Simulation summary

At the rev-vdW-DF2 level, an ordered monolayer of the amine C6H7N (R-NH2 → RNH2*, R = phenyl) on pristine (111) facet of Au (surface density 4.58 molecules per nm², 2 in each cell) (remark: not checked against measurements; without the herringbone reconstruction) shows a work function of the unfunctionalized surface of 5.48 eV. At the rev-vdW-DF2 level, a bilayer of α-In2Se3-type Al2Te3 (fourfold side down) on α-In2Se3-type Al2Te3 (fourfold side up) in AcBbA BaAcB stacking (atomic planes listed from the bottom, A/B/C for anions and a/b/c for cations) (remark: not checked against measurements; sensitive to the choice of valence shells) shows a vertical distance between the nearest atomic planes of adjacent layers of 3.523 Å. According to r2SCAN, an unsupported 0.8-nm-thick nanosheet with (100) faces, made of Al2Au in Fm-3m (5 atomic layers, Al-terminated on both sides, T = 300 K, transport along [011]) (remark: not checked against measurements) has a width-normalised Sharvin conductance G_Sh/W of 9.30 G₀/nm, a G_ballistic/A of 0.900 ×10¹⁵ S/m², a ballistic conductance per unit area relative to bulk of 1.26 and a CRTA conductivity divided by the bulk value at identical τ of 0.860. At the LAK ΔSCF on r²SCAN geometries level, an O atom (bonded to 1 W at 1.96 Å and 2 Hf at 2.04 to 2.36 Å; 2.4 Å from the defect's centre; 2.2 Å into the monoclinic HfO2(010) from the electrode's outer plane) at interstitial O (1.3 Å outside the electrode's outer plane) in a stack of monoclinic HfO2(010) between W(110) electrodes with 5.6 more O per nm² (remark: atoms' shifts narrowly missed their lab check; one small model of the interface) shows an O 1s chemical shift relative to the same atom in the absence of the defect of -0.20 eV. According to HSE06, V_O containing one H in amorphous In_3Si_1Zn_2O_x (site-averaged value) (remark: a learned potential made the glass; not checked against measurements; the RPA puts such levels lower in energy; some of its traps are shallow in r2SCAN, and may ionise in a larger cell; at some sites another trap is over 1 eV lower) has a transition level ε(1-/1+) measured down from the CBM of -0.61 eV and a depth of the ε(+1/-1) transition level below the CBM, after any downhill hop at each charge of -0.78 eV. According to DD-r²SCAN, Mn on Hf's site in HfSiO4 in I41/amd (net spin 4 μB at charge +1 and 3 μB at charge 0) (remark: the spin is unsure; such values missed their lab check) has an E(q = +1, R_eq of q = 0) − E(q = +1, R_eq of q = +1) of 1.08 eV, a Huang-Rhys parameter for charge state +1, from the relaxed geometry of charge state 0 of 28, an effective phonon energy at charge +1, +1/0 configuration coordinate of 32 meV, an E(q = 0, R_eq of q = +1) − E(q = 0, R_eq of q = 0) of 1.45 eV, a Huang-Rhys parameter for charge state 0, from the relaxed geometry of charge state +1 of 34 and an effective phonon energy at charge 0, +1/0 configuration coordinate of 37 meV. According to binary-encounter-Bethe (BEB) theory on G0W0 levels//ωB97X-D3(BJ), gaseous SnH3 (name: tin trihydride) (remark: not checked against measurements) has a Maxwellian electron-impact ionization rate coefficient at T_e = 2 eV of 3.8e-16 m³/s, a Maxwellian electron-impact ionization rate coefficient at T_e = 3 eV of 2.5e-15 m³/s, a Maxwellian electron-impact ionization rate coefficient at T_e = 5 eV of 1.3e-14 m³/s and a Maxwellian electron-impact ionization rate coefficient at T_e = 10 eV of 5.5e-14 m³/s. At the harmonic transition-state theory on RPBE//rev-vdW-DF2 level, the reaction AlI3* → AlI2* + I* on Al-terminated θ-CuAl2(001) precovered with 3.8 (Cp) per nm² (slab area 1.83 × 10⁻¹⁴ cm² per cell) (remark: the surface itself rearranges; the search may have missed a lower arrangement of the layer; no saddle, and the path may rise further; may be too fast, as any rise to the separated fragments isn't counted) shows a base-10 logarithm of the forward reaction rate constant in s⁻¹ at 200 °C of -12.0, a base-10 logarithm of the forward reaction rate constant in s⁻¹ at 300 °C of -7.8 and a base-10 logarithm of the forward reaction rate constant in s⁻¹ at 400 °C of -4.8. At the DD-PBE0 on HSE06 geometries level, an aluminum-for-gallium substitution adjacent to a titanium-for-gallium substitution in monoclinic Ga2O3 (charge 0, spin 1/2, on the Ga site with 6 O at a mean 2.00 Å and the Ga site with 6 O at a mean 2.00 Å, about C1 symmetry, nucleus: Ti with 6 O at 1.96 to 2.15 Å, part of the defect and with the most spin) (remark: transition-metal guests' couplings missed their lab check; much of the isotropic part may be the PAW potential's error; the orbital term is left out, and may be large) shows an isotropic hyperfine parameter a for ⁴⁷Ti of 38.7 MHz. According to r2SCAN, a Zn atom (bonded to 4 O; to 5 O without the defect; 2.65 Å from the defect) at interstitial H (charge -1; as a hydroxyl; nearest metals Zn at 2.5 Å, Zn at 2.6 Å, Zn at 2.6 Å, In at 2.7 Å and In at 2.7 Å) in amorphous In-Zn mixed oxide with a molar In-to-Zn ratio of 1:2 (remark: such values missed their lab check; a learned potential made the glass; it may ionize in a larger cell; metals trap two of the electrons, and in HSE06 such forms are almost never as stable as charge +1; includes a lasting rearrangement of the glass) has a ⁶⁷Zn NQCC (C_Q) of 19.7 MHz and an electric field gradient asymmetry parameter of 0.82. According to PBEsol on r²SCAN geometries, an interstitial nickel atom in RhSi in Pnma (remark: not checked against measurements) has a solution energy of Ni relative to bulk Ni of 1.27 eV. According to r²SCAN ΔSCF on r²SCAN+rVV10 geometries, a C atom (bonded to 2 H, C and I) of intact adsorbed EtI on surface-hydroxylated m-ZrO2(-111) (4.5 OH_br/nm²) (adsorbate coverage of 0.75 per nm²) (remark: its lab check passed, but had no case like this) has a C 1s core ionization energy (relative to the vacuum level of the surface with no adsorbate, calibrated using one experimental peak) of 290.67 eV. At the RPBE on rescaled r²SCAN geometries level, the Cu-Ti pair (Cu on Al's site and Ti on Al's site) in Al in Fm-3m (108-site supercell) (remark: the same calculation in r2SCAN missed its lab check on indium's pairs in Cu and Ag; may not be converged with the k-mesh) shows a binding energy of the lowest-energy configuration found (positive = attractive) of 0.029 eV. According to PBEsol on HSE06 geometries, a bismuth-for-zinc substitution in wurtzite ZnO in P63mc (charge +2, spin 1/2, about C3v symmetry, nucleus: Zn with 4 O at 1.93 to 2.08 Å, 2.08 Å from the atom with the most spin, mean of 3 alike) (remark: another electronic state than HSE06's; not a gapped ground state in this method; the isotropic part lacks core polarization) has an isotropic hyperfine coupling constant of ⁶⁷Zn of -2.24 MHz and an axial component (A∥ − A_iso)/2 of the ⁶⁷Zn hyperfine tensor of 0.19 MHz. According to HSE06 on r²SCAN geometries, a Ga atom (bonded to 4 O; to 5 O without the defect; 2.10 Å from the defect) at an O vacancy (charge +2; the missing O was bonded to 2 In and 2 Ga; nearest metals Ga at 2.1 Å, In at 2.3 Å, Ga at 2.4 Å, In at 2.7 Å and Ga at 3.3 Å) in non-crystalline In–Ga–Zn oxide with [In]:[Ga]:[Zn] = 2:3:1 (remark: such values missed their lab check; a learned potential made the glass; the sign means little, as η is near 1) has a ⁷¹Ga quadrupolar coupling constant C_Q of 18.0 MHz. At the r²SCAN ΔSCF level, a Zn atom (neighbours O at 1.98, 1.98, 2.03 and 2.05 Å; nearest metal Zn at 3.04 Å; 2.46 Å from the defect) at an O vacancy (charge +2; the missing O was bonded to 3 In and 2 Zn; nearest metals In at 2.3 Å, Zn at 2.5 Å, In at 2.5 Å, Zn at 2.5 Å and In at 2.6 Å) in non-crystalline In–Ga–Zn oxide with [In]:[Ga]:[Zn] = 4:1:1 (remark: not checked against measurements; a learned potential made the glass; includes a lasting rearrangement of the glass; without the cell's charged background, about 0.2 eV higher per unit of positive charge) shows a Zn 2p core-level binding energy shift relative to the Zn average in the defect-free film of 0.19 eV.